DFT results

formula	symmetry	system	method	remark	result
Zn2AsI	No. 187	at 1 GPa	GGA-PBE	-	electronic density of states at the Fermi level N(E_F) 0.200 states/eV per atom; average electron speed at the Fermi level 5.530 10⁵ m/s
WRuO5	No. 38	-1.5% biaxial strain in the (100) plane	LDA	-	electronic density of states at the Fermi level N(E_F) 0.262 states/eV per atom
Ti6BSi2	No. 189	-	AM05	-	electronic density of states at the Fermi level N(E_F) 0.606 states/eV per atom
AlGaMn2Ge2	No. 99	-2.4% biaxial strain in the (110) plane, other dimensions held	LDA	-	electronic density of states at the Fermi level N(E_F) 0.821 states/eV per atom; spin polarisation of the electronic states near the Fermi level -71.12 %; maximum site-projected spin moment 1.494 Bohr magnetons
PdNiSi2	No. 4	at 12 GPa	GGA-PBEsol	-	electronic density of states at the Fermi level N(E_F) 0.233 states/eV per atom
TaMoCN	Cm	on the lattice of TaNbCN	GGA-PBEsol	-	electronic density of states at the Fermi level N(E_F) 0.147 states/eV per atom
Ga2In2Sb3P	No. 160	+2% biaxial strain in the (0001) plane	PBE+D3	-	electronic density of states at the Fermi level N(E_F) 0.107 states/eV per atom; ΔE vs. the undeformed cell 6.816 meV per atom; mean in-plane stress σ_∥ (positive = tensile) 1.751 GPa
Zn5Ni4Pt	No. 12	-3% uniaxial strain along [100]	GGA-PBEsol	doubtful	electronic density of states at the Fermi level N(E_F) 0.259 states/eV per atom
HfZr3N4	P4/mmm	+2.4% biaxial strain in the (001) plane	GGA-PBEsol	-	electronic density of states at the Fermi level N(E_F) 0.325 states/eV per atom
ZrNbCN	No. 123	-0.5% uniaxial strain along [100]	GGA-PBEsol	-	electronic density of states at the Fermi level N(E_F) 0.350 states/eV per atom; average electron speed at the Fermi level 7.912 10⁵ m/s; ΔE vs. the undeformed cell 0.409 meV per atom; axial stress under uniaxial loading (tensile positive) -2.182 GPa
MoWN2	No. 25	+1.5% biaxial strain in the (010) plane	GGA-PBEsol	-	electronic density of states at the Fermi level N(E_F) 0.556 states/eV per atom; average electron speed at the Fermi level 5.051 10⁵ m/s
NiSi2	Fm-3m	-	LDA+SOC	-	electronic density of states at the Fermi level N(E_F) 0.288 states/eV per atom; average electron speed at the Fermi level 6.707 10⁵ m/s